DFT results

Compound	Space group	System	Functional	Remark	Result
Al3Sc	Pm-3m	Fe on Al's site	optB86b-vdW on r²SCAN geometries	not checked against measurements	Fe impurity formation energy, referenced to bulk Fe and bulk Al 0.43 eV
wurtzite GaN with In on 41.7% of the cation sites	-	stress-free, one quasi-random Ga28In20N48 cell	r²SCAN+rVV10	-	mean Bader charge on Ga atoms 1.65 e; mean Bader charge on In atoms 1.56 e; mean Bader charge on N atoms -1.62 e
amorphous SiN:H containing 20 at.% hydrogen (modeled as Si₄₄N₆₂H₂₆)	-	one H2O molecule, at one cell's bottleneck, centred 0.62 Å from the nearest atom of the undisturbed glass, closest contact H to H 1.40 Å, at the transition state	r²SCAN+rVV10	the glass is a bond-switching model; for the intact gas, which may also react with the glass	net charge of the molecule from Bader analysis -0.04 e; bond length (maximum over the molecule's bonds) 0.986 angstrom; displacement of the most displaced atom of the amorphous host 1.75 angstrom; glass strain energy 2.06 eV
gaseous IrFCl3⁺	-	singlet, cation of: trichlorofluoroiridium	ωB97X-D3(BJ)	-	ZPVE 0.165 eV; lowest normal-mode frequency (harmonic) 81 1/cm; max. harmonic vib. freq. 746 1/cm
gas-phase dissociation RuMeF → RuMe + F	-	-	B2GP-PLYP-D3(BJ)//ωB97X-D3(BJ)	not checked against measurements	energy required to break the bond at T = 0 K 4.52 eV
wurtzite Al₀.₆₇Sc₀.₃₃N(0001) thin-film capacitor with its top and bottom Pt(111) electrodes shorted together	-	10 cation planes thick, ordered alloy with zigzag chains of the rarer cation, fcc Pt strained to fit the film, abrupt single-domain model	spin-polarized r²SCAN+rVV10 on geometries relaxed without spin	the same calculation in HSE06 missed its lab check	Schottky barrier for electrons Φ_Bn (P away from the contact) 1.88 eV; n-type SBH (polarization into the interface) 2.20 eV; p-type Schottky barrier with polarisation pointing away from the interface 1.46 eV; φ_Bp at the interface where P points from the film into the electrode 1.14 eV
substitutional nitrogen impurity (N_O) in amorphous In-Ga-Zn-O of composition In:Ga:Zn = 1:3:2	-	at an O site originally bonded to Ga at 1.86 Å, Ga at 1.89 Å, In at 2.19 Å	HISS	a learned potential made the glass; not checked against measurements, and a related check on crystals missed; a single hole may be bound too weakly; one site in one model; includes a lasting rearrangement of the glass	effective two-electron correlation energy (U_eff) -0.81 eV
Ni2Si	Pnma	off-center B on Ni's site, the 4c Ni site whose nearest neighbor is Si at 2.29 Å	PBEsol + defect scattering theory	not checked against measurements; a host atom left its site as it relaxed; another form has nearly the same energy	isotropic average of the dilute-limit defect resistivity per at.% 29.4 μΩ cm per at.%
amorphous indium gallium zinc oxide with an atomic ratio of In:Ga:Zn = 5:1:3	-	O atom (bonded to 2 In and 1 Ga at 1.83 to 2.24 Å), defect-free, quenched sample 3	r²SCAN with semicore states	such values missed their lab check; a learned potential made the glass	¹⁷O quadrupolar coupling constant C_Q 3.52 MHz
Al-N cleavage by OH⁻(aq) in a model of AlN in alkali (cluster: [Al(OH)₃-NH₂]⁻)	-	3 further explicit waters, etchant at 1 mol/L, hydrolysis	PBE0-D3(BJ)/SMD//B3LYP-D4	this method missed its lab check; the change with temperature is unreliable; continuum solvation is poor at so high a charge; the metal has fewer neighbors than in many solids, so may react far more easily than its film; the metal may hold too few waters; ωB97M-V's barriers on metals are below measured ones	log10(k_Eyring/s⁻¹) per bond at 80 °C with 1 mol/L etchant 11.0
one F atom replacing one O atom in amorphous In-Zn oxide (In:Zn atomic ratio 1:1)	-	mean over 6 sites with 2 In + 1 Zn around the defect's anion, Fermi level at the conduction band minimum, against ½F2 and ½O2	DFT-HSE06	a learned potential made the glass; not checked against measurements; some sites trap no further electrons	formation energy of the defect in the +1 charge state -1.36 eV
hydroxylated α-Al2O3(0001), with 15.3 bridging OH per nm²	-	band of the antisymmetric Hf-Cl stretch of Cl bonded to Hf (one mode per cell) at the reacting site after the step O-H* + HfCl4 → O-HfCl3* + HCl, 1.4 nm² cell	r²SCAN+rVV10	such values missed their lab check in r2SCAN+rVV10; the product may have lower forms; less sure, as it couples to atoms that were held	band position (harmonic approximation) 306 1/cm
antipolar orthorhombic (Pbca) Hf₀.₅Zr₀.₅O₂ doped with 9.38 cat.% Ni, charge-compensated by oxygen vacancies on 4.69% of the O sites	-	stress-free, one quasi-random Zr15Hf14Ni3O61 cell	DFT-PBEsol	not checked against measurements; a structure wasn't relaxed in its final electronic state; an electronic state is unsure	min(a_pc, b_pc, c_pc) 5.011 angstrom; intermediate pseudo-cubic cell parameter 5.075 angstrom; length of the longest pseudocubic cell edge 5.183 angstrom
the gas-phase dissociative electron attachment e⁻ + IrCp(CO)(OH2) → Ir(CO)(OH2) + Cp⁻	-	-	r²SCAN-D4//ωB97X-D3(BJ)	not checked against measurements	thermochemical reaction threshold ΔE(0 K) 1.07 eV
W-decorated (101̄1)[12̄10] symmetric tilt grain boundary in hcp Ru	-	substituting for Ru, 7.6 solute atoms per nm²	DFT-r2SCAN	-	minimum W-Ru internuclear distance 2.61 angstrom; smallest distance between two W atoms 2.70 angstrom; W solute Bader net charge 0.73 e; solute-induced expansion normal to the boundary (relative to the clean boundary) 0.10 angstrom
zincblende AlN with 33.3% Yb cation substitution	-	stress-free, one quasi-random Al32Yb16N48 cell	DFT (LDA)	not checked against measurements	cell parameter a 4.583 angstrom
an isolated pair of neutral V and Xe atoms	-	lowest electronic state found, head-on collision, by centre-of-mass energy	scalar-relativistic Hartree-Fock	not checked against measurements	turning-point distance for a collision energy of 1000 eV 0.619 angstrom; turning-point distance for a collision energy of 3000 eV 0.4361 angstrom
an isolated pair of neutral Si and Pt atoms	-	lowest electronic state found, head-on collision, by centre-of-mass energy	scalar-relativistic LDA	not checked against measurements; lacks spin-orbit coupling, which matters here	turning-point distance for a collision energy of 1 eV 1.553 angstrom; turning-point distance for a collision energy of 3 eV 1.515 angstrom; turning-point distance for a collision energy of 10 eV 1.416 angstrom; turning-point distance for a collision energy of 30 eV 1.258 angstrom; turning-point distance for a collision energy of 100 eV 1.032 angstrom; turning-point distance for a collision energy of 300 eV 0.806 angstrom
wurtzite polymorph of Al₀.₈₃Sc₀.₁₇N with 2.08 vacancies per 100 cation sites charge-balanced by 2.08 vacancies per 100 N sites	-	stress-free, one quasi-random Al39Sc8N47 cell, single domain	DFT-HSE06	-	piezoelectric tensor component e33 2.07 C m⁻²; piezoelectric tensor component e31 -0.61 C m⁻²; piezoelectric tensor component e15 -0.27 C m⁻²; e31,f -1.56 C m⁻²
layered hexagonal (held flat) AlN with Sc on 50% of the cation sites, with the dopants filling whole columns along c	-	stress-free, Al24Sc24N48 cell	DFT-r2SCAN	not checked against measurements	ΔE relative to wurtzite 50.1 meV per formula unit
the gas-phase ion-pair formation e⁻ + ClCO → CO⁺ + Cl⁻ + e⁻	-	-	PBE0-D3(BJ)//ωB97X-D3(BJ)	not checked against measurements	thermochemical reaction threshold ΔE(0 K) 11.13 eV
gaseous CoF2(NH2)⁺	-	sextet, cation of: amidodifluorocobalt	PBE0-D3(BJ)//ωB97X-D3(BJ)	the quartet is spin-contaminated, so the true gap may differ much; a ground state's spin is unsure	electronic energy of the quartet relative to the sextet 0.11 eV
solid Cu(C4H2Cl6N3)2 (C4H2Cl6N3 has SMILES N=C(N=C([NH-])C(Cl)(Cl)Cl)C(Cl)(Cl)Cl)	-	molecular crystal, space group P-1, 1 formula unit per primitive cell	r²SCAN-D4//rev-vdW-DF2	the same calculation in rev-vdW-DF2 missed its lab check on differences between like compounds; melting and decomposition are ignored; this method overstates metal-organics' vapor pressures, on average over tenfold; a very soft mode may overstate the entropy and pressure	log10 vapour pressure (Pa) at 25 °C -7.6; log10 vapour pressure (Pa) at 200 °C 2.3; log10 vapour pressure (Pa) at 250 °C 3.9; log10 vapour pressure (Pa) at 300 °C 5.2; temperature for a sublimation pressure of 1 Torr 469 K
zincite (ZnO)	-	complex formed by a Si substitutional on Zn and a Zn-site vacancy (Si_Zn–V_Zn), charge +2, spin 1, about Cs symmetry, nucleus: Zn with 4 O at 1.94 to 2.00 Å, 2.0 Å from the atom with the most spin, mean of 2 alike, the lower in isotropic coupling's size of 2 such	PBEsol on HSE06 geometries	-	zinc-67 nuclear quadrupole coupling constant (NQCC) 10.6 MHz; spin density integrated over the atom's Voronoi cell 0.018 electrons
amorphous Si₃N₄ with surface densities of 4.3 NH₂ and 4.3 NH per nm²	-	reaction N-H* + WF6 → N-WF5* + HF at a full inhibitor layer of acetylacetone (enol) (bound by Hacac + NH2* → C5H7O2* + NH3; 3.4 per nm²), less one molecule per cell,, 1.16 nm² cell	optB88-vdW//r²SCAN+rVV10	not checked against measurements; from a constrained structure, not a true saddle; its edge-sharing tetrahedra may be unusually reactive; one patch of a glass that a learned potential made; the slab has a lower form	transition-state energy referenced to the reactants at infinite separation 0.98 eV; activation energy from the adsorbed state 1.58 eV; change in transition-state energy due to the inhibitor (inhibited − uninhibited, most favorable site on each) 1.47 eV
La on Hf's site in a stack of amorphous HfO2 between Ru(0001) electrodes	-	2.6 Å from the electrode's outer plane at interface 1, at a site bonded to 5 O + 3 Ru, 10.5×10¹³ per cm²	DFT-PBEsol	one site in one model; includes a wider rearrangement of the stack; only its sign was checked against measurements	change in the barrier to electrons at the gate electrode (positive when the effective work function goes up) 0.34 eV
the reaction SiCl2* → SiCl* + Cl* on Si/Ti-terminated Ti5Si3(0001)	-	-	harmonic transition-state theory on optB88-vdW//rev-vdW-DF2	the same calculation in rev-vdW-DF2 missed its lab check on barriers; the program warned about an electronic state; the barrier may be too low, as DFT didn't follow the whole path; the saddle is mainly another motion than the bond's breaking	log10 of the rate constant of the forward reaction in s⁻¹ at 200 °C 6.7; log10 of the rate constant of the forward reaction in s⁻¹ at 300 °C 7.8; log10 of the rate constant of the forward reaction in s⁻¹ at 400 °C 8.6; log₁₀(k_−1/s⁻¹), reverse step, per site with θ = 1 for each reacting adsorbate, T = 300 °C 0.3; reactive sticking coefficient at 300 °C (log10) 0.0
electron-impact cracking of IrF₂Cl gas to IrFCl⁺ + F + 2e⁻	-	-	B2GP-PLYP-D3(BJ)//ωB97X-D3(BJ)	not checked against measurements	thermochemical reaction threshold ΔE(0 K) 13.43 eV
Co (0001), bare	-	reaction Hf(NMe2)4 → C8H23HfN4* + H* (by C-H scission; Hf(NMe2)4 = tetrakis(dimethylamido)hafnium) at a full inhibitor layer of butanethiol (bound by BuSH → C4H9S* + ½ H2; 6.1 per nm²), 1.47 nm² cell, gas at 10 Pa	transition-state theory on rev-vdW-DF2//r²SCAN+rVV10	not checked against measurements; a surface atom is drawn up, over an unknown barrier; from a constrained structure, not a true saddle; with estimated vibrations	log10(k/s⁻¹) from the adsorbed state at 250 °C -42.3
interstitial H in amorphous In-Ga-Sn oxide (In:Ga:Sn = 4:1:1)	-	charge -1, with H bonded to Sn at 1.81 Å, and 2.49 Å from the nearest O	DFT-r2SCAN	a learned potential made the glass; this method's wavenumbers just missed their lab check	frequency of the highest harmonic H mode 1508 1/cm; q_Bader(H) -0.44 e
isolated neutral Fe–Br atom pair	-	lowest electronic state found, classical scattering by the repulsive part of the potential, Br striking Fe at rest, by laboratory energy	scalar-relativistic r²SCAN	not checked against measurements	nuclear stopping cross section per target atom at a projectile energy of 243 eV 441 eV Å²; nuclear stopping cross section per target atom at a projectile energy of 729 eV 831 eV Å²; nuclear stopping cross section per target atom at a projectile energy of 2431 eV 1490 eV Å²; nuclear stopping cross section per target atom at a projectile energy of 7292 eV 2240 eV Å²
hydroxylated monoclinic ZrO₂(1̄11) slab carrying 4.5 bridging OH groups per square nanometer	-	band of the bend of OH bonded to two Zr (one mode per cell) at the reacting site before the step O-H* + SiMe3(NMe2) → O-SiMe3* + HNMe2, 1.3 nm² cell	DFT-PBEsol	not checked against measurements; rough, from few k-points	infrared band strength per cell, summed over the two in-plane axes 160 km/mol